Crystal & System & Theory & Remark & Result \\
\hline
silanol-terminated SiO2 (α-cristobalite, (101) face) with 4.9 single ≡Si–OH sites per nm² & C atom (in C2H6InO3; bonded to 3 H and In) of the adsorbed product of the step O-InMe2* + O3 → O-InMe(CH2-OOOH)* (earlier: InMe3 binds at O-H and loses Me as CH4), adsorbed at a surface density of 0.61 × 10¹⁴ per cm² & r²SCAN ΔSCF on r²SCAN+rVV10 geometries & its lab check passed, but had no case like this; the product may have lower forms & C 1s core-electron binding energy (CEBE) from the adsorbate-free substrate's vacuum level on a scale anchored to one measured line 289.42 eV \\
clean monoclinic HfO2(001) surface & C atom (in C5H7O2; bonded to H and 2 C) of reacted acetylacetone (enol) (split into C5H7O2 (on Hf) and H (on O)), adsorbed at a surface density of 0.95 × 10¹⁴ per cm² & PBEsol ΔSCF on r²SCAN+rVV10 geometries & its lab check passed, but had no case like this; the surface is metastable, as it has a lower form; other products may be lower & C 1s core-electron binding energy (CEBE) from the adsorbate-free substrate's vacuum level on a scale anchored to one measured line 290.57 eV \\
a-Al2O3 with OH coverage of 7.2 nm⁻² & C atom (in C12H31N4W; bonded to N and 3 C; one of 2 alike) of reacted W(NtBu)2(NMe2)2 (turned into C12H31N4W (with H from the slab, on O)), adsorbed at a surface density of 0.45 × 10¹⁴ per cm² & PBEsol ΔSCF on r²SCAN+rVV10 geometries & its lab check passed, but had no case like this; one small patch, and a learned potential made the glass; the surface is metastable, as it has a lower form; other products may be lower & C 1s core-electron binding energy (CEBE) from the adsorbate-free substrate's vacuum level on a scale anchored to one measured line 291.44 eV \\
bare Ru(0001) slab & C atom (in CH3; bonded to 3 H, and to 3 Ru of the surface) of reacted AlHMe2 (split into CH4Al (on Ru) and CH3 (on Ru)), adsorbed at a surface density of 0.99 × 10¹⁴ per cm² & PBEsol ΔSCF on r²SCAN+rVV10 geometries & its lab check passed, but had no case like this; other products may be lower & E_B(C 1s) (E_F = 0, calibrated to one experimental line) 284.22 eV \\
bare non-crystalline InGaZnO4 & C atom (in C9H17N2Zr; bonded to 3 H and N; one of 4 alike) of reacted ZrCp(NMe2)3 (split into C9H17N2Zr (on O and Zn) and C2H6N (on Ga)), adsorbed at a surface density of 0.86 × 10¹⁴ per cm² & PBEsol ΔSCF on r²SCAN+rVV10 geometries & its lab check passed, but had no case like this; one small patch, and a learned potential made the glass; other products may be lower & C 1s core-electron binding energy (CEBE) from the adsorbate-free substrate's vacuum level on a scale anchored to one measured line 291.45 eV \\
gaseous tetrakis(isocyanato)silane (Si(NCO)4) & C atom (bonded to O and N; one of 4 alike), free molecule & RPBE ΔSCF on r²SCAN+rVV10 geometries & - & C 1s binding energy (referenced to the vacuum level, calibrated to one measured line) 295.14 eV; E_B(C 1s) − E_B(C 1s of C bonded to 4 H in gas-phase CH4) 4.30 eV \\
Si(100)-(2×1), with one H on each dimer atom & C atom (in C10H14IrO4; bonded to 3 H and C; one of 4 alike) of the adsorbed product of the step Si-H* + Ir(acac)3 → Si-Ir(acac)2* + Hacac, coverage 0.85 per nm² & HSE06 ΔSCF on r²SCAN+rVV10 geometries & its lab check passed, but had no case like this; the product may have lower forms & C 1s core-electron binding energy (CEBE) from the adsorbate-free substrate's vacuum level on a scale anchored to one measured line 290.14 eV \\
bare Mo(110) & C atom (bonded to 2 H, C and Ga, and to Mo of the surface; one of 2 alike) of intact adsorbed GaEt3, coverage 0.89 per nm² & r²SCAN ΔSCF on r²SCAN+rVV10 geometries & its lab check passed, but had no case like this; at best metastable, as a reacted form is lower & E_B(C 1s) (E_F = 0, calibrated to one experimental line) 283.73 eV \\
clean RuAl(110) surface & C atom (bonded to H and 2 C, and to Ru of the surface; one of 2 alike) of intact adsorbed (2,4-dimethylpentadienyl)(ethylcyclopentadienyl)ruthenium, adsorbed at a surface density of 1.00 × 10¹⁴ per cm² & r²SCAN ΔSCF on r²SCAN+rVV10 geometries & its lab check passed, but had no case like this; partly dissociated, with a bond stretched by over 18% & E_B(C 1s) (E_F = 0, calibrated to one experimental line) 284.17 eV \\